Simulation summary

At the DFT (r2SCAN) level, wurtzite Al0.67Sc0.33N with Ca on 4.17% of the cation sites and Hf on 4.17% of the cation sites (stress-free, one quasi-random Al28Sc16Hf2Ca2N48 cell) (remark: not checked against measurements) shows an a-axis lattice parameter of 3.316 Å and a cell parameter c of 5.037 Å.